Simulation summary

Within DFT-HSE06, nitrogen replacing arsenic in c-boron monoarsenide (μ_i = μ_i(pure element) for every species) (remark: not checked against measurements) is found to have a formation energy for E_F in the middle of the band gap of 1.79 eV, a preferred defect charge q with the electron chemical potential at mid-gap of 0.00 e, a defect formation energy at the valence band maximum (q = 0) of 1.79 eV and a defect formation energy at the valence band maximum (q = -1) of 3.55 eV.
Interstitial boron in diarsenic triselenide (As2Se3) (space group C2/m, #12) (growth conditions chosen to minimise the dopant's formation energy, B chemical potential -0.27 eV referenced to the element) was studied in r²SCAN+rVV10 with HSE06 band edges (remark: a lower state may be missing; not checked against measurements), where its formation energy for E_F in the middle of the band gap equals 0.80 eV.
Within rev-vdW-DF2 with HSE06 band edges, Ge on C's site in 3C-SiC (space group F-43m) (with the pure elements as reservoirs) (remark: not converged with the cell's size; not checked against measurements) is found to have a formation energy for E_F in the middle of the band gap of 4.61 eV and a preferred defect charge q with the electron chemical potential at mid-gap of 0.00 e.
Within DFT-HSE06, selenium replacing germanium in zinc-blende Ge0.5Si0.5 (μ_i = μ_i(pure element) for every species) (remark: not checked against measurements) is found to have a formation energy for E_F in the middle of the band gap of 1.65 eV, a preferred defect charge q with the electron chemical potential at mid-gap of 1 e, a defect formation energy at the valence band maximum (q = +2) of 0.69 eV, a defect formation energy at the valence band maximum (q = +1) of 1.10 eV and a defect formation energy at the valence band maximum (q = 0) of 1.88 eV.
Antimony replacing zirconium in zirconium(IV) oxide (ZrO2) (space group P4_2/nmc, #137) (μ_i = μ_i(pure element) for every species) was studied in rev-vdW-DF2 with HSE06 band edges (remark: not checked against measurements), where its formation energy for E_F in the middle of the band gap equals 6.98 eV and its preferred defect charge q with the electron chemical potential at mid-gap equals 1 e.
Antimony replacing carbon in tetraboron carbide (B4C) (space group Cm, #8) (2a site, 6-fold coordinated by B, average neighbour distance 1.74 Å, with elemental reservoirs) was studied in r²SCAN with HSE06 band edges (remark: not converged with the cell's size; not checked against measurements), where its formation energy for E_F in the middle of the band gap equals 6.43 eV and its preferred defect charge q with the electron chemical potential at mid-gap equals 1 e.
Within DFT-HSE06, interstitial O in 2H-MoS2 (space group P63/mmc) (with the pure elements as reservoirs) (remark: a lower state may be missing; not checked against measurements) is found to have a formation energy for E_F in the middle of the band gap of 0.08 eV, a preferred defect charge q with the electron chemical potential at mid-gap of 0.00 e and a defect formation energy at the valence band maximum (q = 0) of 0.08 eV.
Within DFT-HSE06, scandium replacing zirconium in zircon-type ZrSiO4 (μ_i = μ_i(pure element) for every species) (remark: a hybrid suits this metal reservoir poorly; not checked against measurements) is found to have a formation energy for E_F in the middle of the band gap of 0.81 eV, a preferred defect charge q with the electron chemical potential at mid-gap of -1 e, a defect formation energy at the valence band maximum (q = +1) of 2.85 eV and a defect formation energy at the valence band maximum (q = -1) of 4.03 eV.
Interstitial molybdenum in ordered InAs0.25P0.75 (space group P-43m, #215) (chemically ordered alloy, elemental reservoirs (Δμ_i = 0 for all species)) was studied in DFT-HSE06 (remark: a lower state may be missing; a hybrid suits this metal reservoir poorly; not checked against measurements), where its formation energy for E_F in the middle of the band gap equals 3.38 eV, its preferred defect charge q with the electron chemical potential at mid-gap equals 2 e, its defect formation energy at the valence band maximum (q = +4) equals 1.96 eV, its defect formation energy at the valence band maximum (q = +3) equals 1.96 eV, its defect formation energy at the valence band maximum (q = +2) equals 2.24 eV and its defect formation energy at the valence band maximum (q = +1) equals 3.02 eV.
Within r²SCAN with HSE06 band edges, phosphorus replacing titanium in rutile (titanium(IV) oxide) (μ_i = μ_i(pure element) for every species) (remark: not checked against measurements) is found to have a formation energy for E_F in the middle of the band gap of 3.99 eV and a preferred defect charge q with the electron chemical potential at mid-gap of 1 e.
Niobium replacing gallium in alpha-gallium sesquioxide (space group R-3c, #167) (μ_i = μ_i(pure element) for every species) was studied in r²SCAN with HSE06 band edges (remark: not checked against measurements), where its formation energy for E_F in the middle of the band gap equals -3.08 eV and its preferred defect charge q with the electron chemical potential at mid-gap equals 2 e.
Within r²SCAN with HSE06 band edges, interstitial H in YAl3N4 (space group Cm) (an ordered alloy, with the pure elements as reservoirs) (remark: a lower state may be missing; not checked against measurements) is found to have a formation energy for E_F in the middle of the band gap of -0.60 eV and a preferred defect charge q with the electron chemical potential at mid-gap of 1 e.
Within rev-vdW-DF2 with HSE06 band edges, arsenic replacing zirconium in ordered Hf0.5Zr0.5O2 (space group P2_1, #4) (chemically ordered alloy, elemental reservoirs (Δμ_i = 0 for all species)) (remark: not checked against measurements) is found to have a formation energy for E_F in the middle of the band gap of 7.50 eV and a preferred defect charge q with the electron chemical potential at mid-gap of -1 e.
Arsenic replacing copper in cuprite red copper oxide (μ_i = μ_i(pure element) for every species) was studied in DFT-HSE06 (remark: not checked against measurements), where its formation energy for E_F in the middle of the band gap equals 1.84 eV, its preferred defect charge q with the electron chemical potential at mid-gap equals 0.00 e, its defect formation energy at the valence band maximum (q = +1) equals 1.44 eV, its defect formation energy at the valence band maximum (q = 0) equals 1.84 eV, its defect formation energy at the valence band maximum (q = -1) equals 3.37 eV and its defect formation energy at the valence band maximum (q = -2) equals 5.17 eV.
Within rev-vdW-DF2 with HSE06 band edges, gallium replacing bismuth in tellurobismuthite (dibismuth tritelluride) (μ_i = μ_i(pure element) for every species) (remark: not checked against measurements) is found to have a formation energy for E_F in the middle of the band gap of 0.41 eV and a preferred defect charge q with the electron chemical potential at mid-gap of 0.00 e.
Within DFT-HSE06, lanthanum replacing aluminum in ordered In0.75Al0.25As (space group P-43m, #215) (chemically ordered alloy, elemental reservoirs (Δμ_i = 0 for all species)) (remark: a hybrid suits this metal reservoir poorly; not checked against measurements) is found to have a formation energy for E_F in the middle of the band gap of -0.34 eV, a preferred defect charge q with the electron chemical potential at mid-gap of 0.00 e and a defect formation energy at the valence band maximum (q = 0) of -0.34 eV.